Computed values

Al3Ga6Ag (Cmc21) was studied in r2SCAN meta-GGA, where its resistivity–mean free path product along the worst axis equals 29.0 ×10⁻¹⁶ Ω m².
C24H30N6O6S2 (P-1) was studied in r2SCAN+rVV10, where its DOS effective mass m_d* of the conduction band equals 12 mₑ, its effective density of states for electrons at room temperature equals 1.1e+21 cm⁻³, its energy separation between the two lowest conduction bands equals 1.17 eV, its m_h* equals 7.9 mₑ, its hole DOS mass m_dh equals 5.8 mₑ and its valence-band effective DOS at room temperature equals 3.5e+20 cm⁻³.